DFT results

formula  symmetry  case  method  result
Ge₂Nb₂O₇  C2/m  -  r²SCAN  formation energy -2.19 eV/atom
Cu₅Si  P-62m  -3% strain applied along the [11-20] axis  PET-MAD-S 1.6 (machine-learned potential)  lowest optical phonon at the zone centre (negative if imaginary) 124.8 cm⁻¹
MoAu₃  Pmmn  -  PBEsol  formation energy 0.30 eV/atom
Ti₂VGe₂Si₄  C222  -  PBEsol  phonon-limited resistivity at 300 K 15.0 μΩ cm
YNiSiN  P4/nmm  in the LaNiSiN lattice  r²SCAN  mean distance to the nearest neighbour 2.058 Å; mean distance from the Y site to its 5 nearest neighbours 2.638 Å
AlB₄P₃As₂  R3m  -  PET-OMAD-S (machine-learned potential)  lowest optical phonon at the zone centre (negative if imaginary) 82.05 cm⁻¹
LiTiRuP  F-43m  -  optPBE-vdW  mean electron effective mass 0.70 m_e
Ca₈Zn₃Ag  P422  -  AM05  formation energy -0.10 eV/atom
Sb₄Se₃  R-3m  -1% strain applied along the [1-100] axis  optPBE-vdW  lowest optical phonon at the zone centre (negative if imaginary) 25.78 cm⁻¹
NbPt₂  Immm  -  PBEsol  density of states within about 0.2 eV of the Fermi level 0.531 states/eV per atom; mean Fermi velocity 6.272 10⁵ m/s; shear modulus (Hill average) 124.2 GPa; Young's modulus (Hill average) 324.0 GPa; Poisson's ratio (Hill average) 0.304; longitudinal speed of sound in a polycrystal 5.059 km/s
CaLaMg₄  Immm  -  PET-OMat-S (machine-learned potential)  formation energy -0.05 eV/atom
LiMgBN₂  I-4m2  -  LDA  volume 12.2 Å³/atom